{"compound": "Hf0.5Zr0.5O2 (polar orthorhombic Pca2₁) doped with Al on 6.25% of the cation sublattice and charge-balanced by vacancies on 1.56% of O sites", "system": "(001) film at -3% biaxial strain, one quasi-random Hf15Zr15Al2O63 cell", "method": "LDA", "remark": "not checked against measurements", "lattice parameter a [Å]": 5.023, "b-axis lattice parameter [Å]": 4.828, "unit-cell parameter c [Å]": 5.108}
{"compound": "ordered Hf0.5Zr0.5O2", "space_group": "Pc, no. 7", "system": "v_O–v_Hf complex, polar orthorhombic phase, Hf and Zr in alternate (001) planes, charge -3, spin 1/2, on the O site with 2 Hf and 1 Zr at a mean 2.11 Å, about C1 symmetry, nucleus: Hf with 7 O at 2.04 to 2.24 Å, 3.4 Å from the atom with the most spin", "method": "PBEsol on HSE06 geometries", "remark": "hardly checked against measurements for such a metal; the isotropic part lacks core polarization", "¹⁷⁷Hf isotropic hyperfine parameter a_iso [MHz]": 10.8, "axial hyperfine constant b of hafnium-177 with A∥ = a + 2b [MHz]": -0.24}
{"compound": "clean (111) facet of Cu", "system": "reaction Ru(EtCp)2 → C14H17Ru* + H* (by C-H scission; Ru(EtCp)2 = bis(ethylcyclopentadienyl)ruthenium) at a full inhibitor layer of benzenethiol (bound by PhSH → C6H5S* + ½ H2; 5.4 per nm²), less one molecule per cell,, 1.48 nm² cell, gas at 10 Pa", "method": "transition-state theory on rev-vdW-DF2//r2SCAN+rVV10", "remark": "not checked against measurements; an unconfirmed saddle; the inhibitors move aside, over an unknown barrier; with estimated vibrations", "Arrhenius activation energy referenced to the adsorbed state at 250 °C [eV]": 2.75, "log k (base 10, k in s⁻¹) for the surface reaction from the adsorbed state at 250 °C": -12.6, "log10 of the reverse rate constant in s⁻¹ at 250 °C": 11.4, "log10 of the reactive uptake coefficient at 250 °C": -27.0}
{"compound": "a-InZnO (In:Zn = 1:2)", "system": "O atom (bonded to 3 In and 1 Zn; 3.30 Å from the defect) at an O vacancy holding two H (charge +2; as one H on metal and a hydroxyl; the missing O was bonded to 2 In and 2 Zn; nearest metals Zn at 1.9 Å, In at 2.0 Å, In at 2.3 Å, Zn at 3.0 Å and Zn at 3.5 Å)", "method": "r²SCAN", "remark": "not checked against measurements; a learned potential made the glass; without the cell's charged background, about 0.2 eV higher per unit of positive charge; with the core hole its sign may differ", "O 1s XPS binding energy shift (initial-state approximation) referenced to the mean of all O sites in the defect-free film [eV]": 0.21, "O 1s binding energy shift in the initial-state approximation, relative to the same atom without the defect [eV]": 0.22}
{"compound": "gas-phase reaction Ru(acac)2(CO) + SiH3OH → RuH(OSiH3)(acac)2(CO)", "system": "second reactant: a molecular model of a lone silanol, in its smallest model; surface modeled: silica; acac: acetylacetonate", "method": "ωB97X-D3(BJ)", "remark": "the product's new H bridges the metal and a ligand's carbon; a species has a lower, rearranged form", "reaction entropy ΔSr (298 K, 1 bar) [J/(mol K)]": -175.8, "change in zero-point energy on reaction [kJ/mol]": 0.7}
{"compound": "ZrO2", "space_group": "P42/nmc, no. 137", "system": "tetragonal structure, in tension along [001], other stresses relaxed", "method": "r²SCAN", "remark": "past the first instability in r2SCAN", "separation of the zirconium–oxygen neighbours most extended by the load at 20% applied tensile strain [Å]": 2.813, "separation of the zirconium–oxygen neighbours most extended by the load at 22.5% applied tensile strain [Å]": 2.867}
{"compound": "short-circuited SrRuO3/BaTiO3/SrRuO3 (001) capacitor with a tetragonal P4mm film and SrO-terminated electrodes", "system": "17 cation planes thick, ending in TiO2, cubic perovskite SrRuO3 strained to fit the film, abrupt single-domain model, with Zr in place of all the outermost cations at its top interface, polarized away from the top interface", "method": "RPBE on r2SCAN+rVV10 geometries", "remark": "not checked against measurements; a band edge is near the Fermi level in r2SCAN+rVV10, so carriers may spill into the film", "Ez in the film (+z along the out-of-plane polarization) [MV/cm]": -1.7}
{"compound": "amorphous In-Ga-Zn-O (In:Ga:Zn = 1:2:1)", "system": "H atom (neighbours Ga at 1.61 Å (which has 3 O); nearest O at 2.55 and 2.64 Å) at an O vacancy holding one H (charge 0; as H on metal; the missing O was bonded to 1 In and 2 Ga; nearest metals Ga at 1.9 Å, In at 2.6 Å, Ga at 2.7 Å, In at 3.0 Å and In at 3.6 Å)", "method": "HSE06 on r2SCAN geometries", "remark": "a learned potential made the glass; this form is never the stable one in HSE06", "s-orbital spin population in the atom's PAW sphere [electrons]": 0.006}
{"compound": "SiClI2 + H⁺ + 2e⁻ channel in the electron ionization of gas-phase SiHClI2", "method": "B2GP-PLYP-D3(BJ)//ωB97X-D3(BJ)", "remark": "not checked against measurements", "thermodynamic threshold energy at 0 K [eV]": 17.10}
{"compound": "Ru(0001)-(2×2) with 0.25 ML of O in hcp sites", "system": "C atom (bonded to 3 H and C) of intact adsorbed Pt(MeCp)Me3, coverage 0.99 per nm²", "method": "r2SCAN+rVV10", "remark": "partly dissociated, with a bond stretched by over 18%", "shortest C–H bond length [Å]": 1.09, "C-H bond length (max) [Å]": 1.10, "carbon–carbon bond length [Å]": 1.49, "height above the topmost non-hydrogen atom of the adsorbate-free surface [Å]": 3.5}
{"compound": "gas-phase ion-pair dissociation e⁻ + SnH3(CF3) → SnH2(CF3)⁺ + H⁻ + e⁻", "method": "CCSD(T)//ωB97X-D3(BJ)", "remark": "not checked against measurements", "thermodynamic threshold energy at 0 K [eV]": 10.57}
{"compound": "bare Mo(110) surface versus an amorphous Si3N4 surface with 4.3 NH2 per nm² and 4.3 NH per nm²", "system": "initial uptake of MoO2Cl2 after the inhibitor CF3COOH (100 Pa; a full layer wherever it stays), precursor at 10 Pa", "method": "transition-state theory on rev-vdW-DF2//r2SCAN+rVV10 (no better than guessing on published processes)", "remark": "this method missed its lab check on sticking probabilities; first steps on ideal surfaces, not a film's selectivity; one patch of a glass that a learned potential made; the limits are for a further step that takes 1 s or no time; the slab has a lower form; this approach missed its lab check on selectivity; uptake on Mo(110) is rough; uptake on Si3N4 may be too high", "lower limit of log_10[R_uptake(Mo(110))/R_uptake(Si3N4)] at 250 °C": 4.1, "lower limit of log_10[R_uptake(Mo(110))/R_uptake(Si3N4)] at 400 °C": 0.1, "log10(uptake rate on Mo(110) / uptake rate on Si3N4) at 250 °C, upper limit": 12.0, "log10(uptake rate on Mo(110) / uptake rate on Si3N4) at 400 °C, upper limit": 10.3}
{"compound": "wurtzite AlN", "space_group": "P63mc, no. 186", "system": "v_Al, charge 0, spin 3/2, about C3v symmetry, nucleus: Al with 4 N at 1.89 to 1.91 Å, 5.94 Å from the atom with the most spin", "method": "DD-PBE0 on HSE06 geometries", "remark": "the isotropic part lacks core polarization", "isotropic ²⁷Al HFCC [MHz]": 1.02, "²⁷Al anisotropic hyperfine constant b (A∥ = a + 2b) [MHz]": 0.13}
{"compound": "zincblende Ge0.5Si0.5", "system": "Cu_i", "method": "DD-RSH-CAM", "nearest-neighbour Cu–Si distance, charge state +1 [Å]": 2.42, "nearest-neighbour Cu–Si distance, charge state 0 [Å]": 2.42}
{"compound": "amorphous InGaZnO4", "system": "O atom (bonded to 1 In and 2 Ga; 3.05 Å from the defect) at an O vacancy holding two H (charge 0; as two H on metals; the missing O was bonded to 2 In and 1 Zn; nearest metals In at 2.0 Å, In at 2.4 Å, Zn at 3.2 Å, Ga at 3.3 Å and Ga at 3.6 Å)", "method": "r²SCAN", "remark": "such values missed their lab check; a learned potential made the glass", "oxygen-17 quadrupolar coupling C_Q [MHz]": 5.88, "EFG tensor asymmetry": 0.25}
{"compound": "single Cd atom on free-standing graphene with a six-atom vacancy (one ring removed) whose 6 edge atoms are each terminated by one H", "method": "rev-vdW-DF2 on r2SCAN+rVV10 geometries", "remark": "the same calculation in r2SCAN+rVV10 missed its lab check", "depth of the deepest binding site below the free-atom energy (positive if bound) [eV]": 0.16, "energy at the penetration transition state, referenced to the free atom [eV]": 2.40, "energy at the global minimum site vs. adatom on the pristine sheet [eV]": -0.02, "ΔETS for passing through the sheet (ref. adatom on pristine sheet) [eV]": 2.54}
{"compound": "reactant complex of the gas-phase abstraction Pt(MeCp)(CH3)3 + Cl → Pt(cyclo[C(CH2)CHCHCHCH])(CH3)3 + HCl", "system": "doublet", "method": "ωB97M-V//ωB97X-D3(BJ)", "remark": "not checked against measurements", "ΔH(298 K) relative to separated reactants [kJ/mol]": -117.7}
{"compound": "B2 RhAl", "method": "r2SCAN with spin–orbit coupling", "remark": "not checked against measurements", "G/A (ballistic) across (001) [×10¹⁵ S/m²]": 0.465, "G/A (ballistic) across (110) [×10¹⁵ S/m²]": 0.411, "G/A (ballistic) across (111) [×10¹⁵ S/m²]": 0.418, "ballistic conductance per area, mean over all planes [×10¹⁵ S/m²]": 0.430}
{"compound": "H-precovered GaN(0001)", "system": "reaction H* → H(g) (desorption of a radical) at a surface Ga atom, H on three top atoms in four, 1.05 nm² cell", "method": "r2SCAN+rVV10", "length of the Ga-H bond before it breaks [Å]": 1.55}
{"compound": "gaseous GeH3(OiPr)", "system": "name: isopropoxygermane", "method": "PBE0-D3(BJ)//ωB97X-D3(BJ)", "remark": "not checked against measurements; the ion is at best metastable", "adiabatic electron affinity EA_ad [eV]": -0.54, "anion VDE [eV]": 1.26}
{"compound": "atomic C adsorbed on Si-terminated NiSi2(111)", "method": "optB88-vdW//rev-vdW-DF2", "remark": "the same calculation in rev-vdW-DF2 missed its lab check", "formation energy relative to CH4(g) and H2(g) [eV]": 3.05}
{"compound": "water-solvated [Ni(C4H4O5)(H2O)5] complex", "system": "octahedral, triplet, ligand bound by 1 carboxyl O, protonated at alcohol O; ligand, in any protonation state: L-malate", "method": "B3LYP-D4/C-PCM with 12 explicit outer waters", "mean nickel–carboxyl oxygen bond length [Å]": 2.031, "average nickel–water bond length [Å]": 2.104, "number of solute–outer water hydrogen bonds with the solute as donor": 7, "hydrogen-bond number NHB (donor: outer waters, acceptor: solute)": 8}
{"compound": "ferroelectric orthorhombic HfO2", "system": "Se_O, on the 4a site with 3 Hf + 1 O neighbours at a mean 2.21 Å", "method": "r2SCAN with HSE06 band edges", "remark": "a further charge may be stable", "highest stable charge state [e]": 4, "lowest stable defect charge state [e]": 0.00}
{"compound": "amorphous SiO2 film surface with an areal OH density of 4.1/nm²", "system": "reaction O-[C2H6ClSi]* + MoO2Cl2 → O-MoOCl2(O[C2H6ClSi])* at a full inhibitor layer of dichlorodimethylsilane (bound by SiMe2Cl2 + H* → SiC2H6Cl* + HCl; 2.8 per nm²), less one molecule per cell,, 1.45 nm² cell, gas at 10 Pa", "method": "transition-state theory on ωB97M-V//r2SCAN+rVV10", "remark": "not checked against measurements; an unconfirmed saddle; one patch of a glass that a learned potential made; the product can fall back, so it assumes a further step that takes 1 s; the slab has a lower form; with estimated vibrations", "log10 of the net turnover frequency in s⁻¹ at 250 °C, neglecting competing reactions": -13.3, "log10 of the net turnover frequency in s⁻¹ at 400 °C, neglecting competing reactions": -10.9, "log10 of the net turnover frequency in s⁻¹ at 550 °C, neglecting competing reactions": -11.3}
{"compound": "the gas-phase dissociative ionization e⁻ + SeO(OH)2 → Se(OH)2 + O⁺ + 2 e⁻", "method": "r2SCAN-D4//ωB97X-D3(BJ)", "remark": "not checked against measurements", "thermodynamic threshold energy at 0 K [eV]": 17.98}
{"compound": "AlH2(NH3)⁺ → AlH2⁺ + NH3 (gas phase)", "method": "ωB97M-V//ωB97X-D3(BJ)", "remark": "not checked against measurements", "dissociation energy (T = 0 K) [eV]": 2.51}
{"compound": "Σ7 (41-50) twin boundary in WC-type WC", "method": "PBEsol + Landauer transport", "remark": "the same calculation in r2SCAN missed its lab check on pure metals' clean boundaries", "area-specific resistance [fΩ m²]": 6.46, "mean probability of electron backscattering at the interface [%]": 66.0, "Landauer G/A [×10¹⁵ S/m²]": 0.1022}
{"compound": "amorphous In-Zn oxide (In:Zn = 1:3)", "system": "O atom (neighbours Zn at 1.93 Å (which has 4 O), Zn at 2.08 Å (4 O), In at 2.13 Å (4 O), In at 2.48 Å (6 O); 1.81 Å from the defect) at an O vacancy (charge +2; the missing O was bonded to 4 In; nearest metals In at 2.2 Å, In at 2.5 Å, In at 2.6 Å, In at 2.6 Å and Zn at 2.9 Å)", "method": "r2SCAN with a full core hole", "remark": "such values missed their lab check; a learned potential made the glass", "defect-induced shift of the same atom's O K-edge onset [eV]": -0.06, "O K-edge absorption centroid shift relative to the same atom without the defect [eV]": -0.25}
{"compound": "CHCNC* → CHC* + CN* on Al/Ir-terminated IrAl(110)", "method": "harmonic transition-state theory on RPBE//rev-vdW-DF2", "lg(k_fwd/s⁻¹) at 200 °C": 11.0, "lg(k_fwd/s⁻¹) at 300 °C": 11.5, "lg(k_fwd/s⁻¹) at 400 °C": 11.8, "log10 of the site-normalized backward rate constant in s⁻¹ at unit coverages, 300 °C": 6.9}
{"compound": "the aqueous cleavage of the Hf-O bond of Hf(OH)3-OHf(OH)3 (a cluster model of HfO2) by oxalic acid", "system": "3 further explicit waters, etchant at 1 mol/L, a path on which the metal first binds the new group", "method": "ωB97M-V/SMD//B3LYP-D4", "remark": "this method missed its lab check; rough, as its top isn't a saddle; the metal has fewer neighbors than in many solids, so may react far more easily than its film; the metal may hold too few waters; ωB97M-V's barriers on metals are below measured ones; forms with a further bridge, which can be much lower, were left out", "Gibbs free energy of activation ΔG‡ at 25 °C for the greatest climb from the reactants or any previously reached minimum [kJ/mol]": 70.8, "log10 of the Eyring rate constant per bond (s⁻¹) at 25 °C and 1 M etchant": 0.4}
{"compound": "gaseous NiFCl", "system": "name: chlorofluoronickel", "method": "r2SCAN-D4//ωB97X-D3(BJ)", "remark": "not checked against measurements", "vertical IP [eV]": 11.22, "electron affinity (vertical) [eV]": 2.35, "adiabatic electron affinity EA_ad [eV]": 2.36, "anion VDE [eV]": 2.57}
{"compound": "unpassivated Si(100) surface, p(2×2) reconstruction with buckled dimers", "system": "etch step CH3Cl(g) → CH3 (on 1 Si) + Cl (on 1 Si) (CH3Cl breaking its C-Cl bond), 1.18 nm² cell", "method": "RPBE//r2SCAN+rVV10", "remark": "not checked against measurements", "reactant adsorption energy before reaction (negative means binding) [eV]": 0.00, "reaction energy from the separated reactants to the product [eV]": -2.55}